MnNi5 (#65)
functional: MACE-MPA-0 (machine-learned potential)
Voigt–Reuss–Hill shear modulus: 91.12 GPa
VRH Young's modulus: 234.6 GPa
Hill-averaged Poisson ratio: 0.287
longitudinal acoustic velocity (polycrystalline average): 5.969 km/s
aggregate shear-wave velocity VS: 3.262 km/s
Debye temperature ΘD from the average sound velocity: 483.2 K